First-principles data

crystal	symmetry	system	functional	remark	result
baddeleyite (ZrO2)	-	Ge atom occupying a Zr lattice site, spin-polarized, total moment 0 μB at charge state 0 and 1 μB at charge state -1	HISS	one charge is never the lowest (negative U); such values missed their lab check	vertical photoionization energy (electron release from charge -1) 3.72 eV
Yb(C5H5)3 crystal	-	molecular crystal, P212121, Z = 4 (primitive cell)	rev-vdW-DF2	this method missed its lab check on differences between like compounds; this functional's sublimation energies depend on the pseudopotentials	static sublimation energy (no vibrations) 121.1 kJ/mol; sublimation enthalpy at 298 K 115.5 kJ/mol; energy to separate the crystal into unrelaxed molecules 124.7 kJ/mol; energy change of a free molecule on relaxing from its shape in the crystal -3.5 kJ/mol
wurtzite GaN	P63mc	Hg on Ga's site, net spin 2 μB at charge +1 and 1 μB at charge 0	HISS	such values missed their lab check	emission width at 0 K (electron capture at charge +1) 0.36 eV
Al2O3 (amorphous, 7.2 surface OH per nm²)	-	Si atom (in C3H9Si; bonded to 3 C, and to O of the surface) of reacted SiMe3Cl (split into C3H9Si (on O) and Cl (with no bond to the surface)), θ = 0.90 nm⁻²	r2SCAN on r2SCAN+rVV10 geometries	one small patch, and a learned potential made the glass; the surface is metastable, as it has a lower form; other products may be lower	Bader charge of Si (ground state) 2.92 e; Bader charge of Si (with the core hole, counting its charge) 2.23 e; adsorbate's gain of Bader electrons with the core hole (which overstates the charge transfer) 0.21
free-standing defect-free graphene with one Mo adatom, at 4% biaxial tensile strain	-	adatom at its binding site	r2SCAN+rVV10	the spin state depends on the k-mesh	Hirshfeld moment of Mo 5.21 μB; net spin moment 5.99 μB
the reaction Rh(EtCp)(cod)* → Rh(cyclo[CCH2CH2CHCHCH2CH2CH])(EtCp)* + H* on Rh(211)	-	cod: 1,5-cyclooctadiene	harmonic transition-state theory on rev-vdW-DF2	this method missed its lab check on barriers	log10 of the forward rate constant in s⁻¹ (200 °C) 8.9; log10 of the forward rate constant in s⁻¹ (300 °C) 9.6; log10 of the forward rate constant in s⁻¹ (400 °C) 10.1; log10 of the backward rate constant in s⁻¹ (300 °C, per site at unit coverages) 4.3; log10 of the reaction probability per collision from the gas (300 °C) 0.0
gaseous Hacac⁻	-	doublet, anion of: acetylacetone (enol)	ωB97X-D3(BJ)	more diffuse functions might bind the anion more; the ion is at best metastable	Hirshfeld charge on each CH3 group -0.07 e; least positive Hirshfeld charge on one C atom that bears no H -0.06 e; most positive Hirshfeld charge on one C atom that bears no H -0.05 e; Hirshfeld charge on the OH group -0.16 e; Hirshfeld charge on the CH group -0.18 e; Hirshfeld charge on the O atom that bears no H -0.40 e
charge-compensated Y-doped tetragonal ZrO2 (P42/nmc) with Y on 6.25% of cation sites and vacancies on 1.56% of O sites	-	coherent with the (111) plane of the polar phase at -3% biaxial strain, in its own most stable orientation, one SQS supercell (Zr30Y2O63)	PBEsol	not checked against measurements; the tetragonal cell is distorted, and is tetragonal only on average	mean optical permittivity 5.29